Calculated properties

Formula, Symmetry, Method, Remark, Energy of mixing from Ge4TeSe3 and Pb4TeSe3 in the R3m structure [meV/atom]
PbGe3TeSe3, Cm, PBE, doubtful: the cell and its end members may not have kept one structure, 35.86